Calculated properties

hexagonal SrAg4Zn [P-6m2] (+2% biaxial strain in the (0001) plane) was studied in rMS-RPBEl, where its strain energy equals 4.763 meV/atom and its mean in-plane stress σ∥ (positive = tensile) equals 1.938 GPa. Within OFR2, monoclinic Mg2Hf2SnO8 [C2/m] is found to have an electron effective mass of 0.43 m_0. Within PET-MAD-S 1.6 (machine-learned potential), Hf3SnC2 [P63/mmc] is found to have a G_Hill of 108.9 GPa, a Hill-averaged Young's modulus of 260.7 GPa, a single-crystal elastic constant C11 of 288.6 GPa, a single-crystal elastic constant C12 of 68.87 GPa, a single-crystal elastic constant C13 of 78.90 GPa and a single-crystal elastic constant C33 of 261.7 GPa. trigonal Ta2MoO6 [P-31m] was studied in RPA@r2SCAN, where its formation energy from the elements equals -2.42 eV/atom. Within PBEsol, tetragonal MoCrPt6 [P4/mmm] (+1% biaxial strain in the (100) plane) is found to have a N(E) within ~0.2 eV of EF of 0.914 states/eV per atom, a spin polarization ratio near the Fermi energy of 45.27 %, a largest atomic spin magnetic moment of 3.132 μ_B, a strain energy of 3.034 meV/atom and a mean in-plane stress σ∥ (positive = tensile) of 3.313 GPa. monoclinic MnFe4Pt2Ni [P2/m] (P2/m order) was studied in MACE-MPA-0 (machine-learned potential), where its G_Hill equals 74.56 GPa, its Hill-averaged Young's modulus equals 194.8 GPa, its ω_max(Γ) of the simulation cell equals 250.8 cm^-1, its relative energy vs. Pmmm ordering equals 11.11 meV/atom, its Poisson's ratio (Voigt–Reuss–Hill average) equals 0.306 and its vL (polycrystal) equals 4.798 km s⁻¹. Within HSE06+D3, monoclinic C2As2F12N2Te4 [P2_1/c] (at 2 GPa) is found to have a lattice parameter a of 6.399 Å, a b lattice parameter of 10.18 Å, a unit-cell edge length c of 12.66 Å, a crystal density of 4.126 g/cm^3, a mean nearest-neighbour distance of 1.796 Å and a shortest N–neighbor distance in the first coordination shell of 1.153 Å. Within SevenNet-l3i5 (machine-learned potential), ZrRhAl5 [P4/mmm] (-1.6% biaxial strain in the (100) plane) is found to have a mean atomic volume of 17.1 Å^3/atom. Within r2SCAN, monoclinic La4Zn4Mg3In [Pm] (on the lattice of La4Zn4Al3In) is found to have a mean nearest-neighbour distance of 2.811 Å and a mean distance between the Mg site and its first-shell neighbors of 3.101 Å. hexagonal TaC2 [P6/mmm] was studied in r2SCAN, where its N(E) within ~0.2 eV of EF equals 0.428 states/eV per atom and its average band velocity magnitude at EF equals 8.127 10⁵ m/s. triclinic C12H12Br2Cl2CuN2 [P-1] (-1.5% biaxial strain in the (001) plane) was studied in LDA, where its total magnetic moment per atom equals 0.03 μ_B/atom. tetragonal CoNi3Cu4 [P4mm] was studied in OFR2, where its N(E) within ~0.2 eV of EF equals 0.704 states/eV per atom, its spin polarization ratio near the Fermi energy equals -51.10 % and its largest atomic spin magnetic moment equals 1.720 μ_B.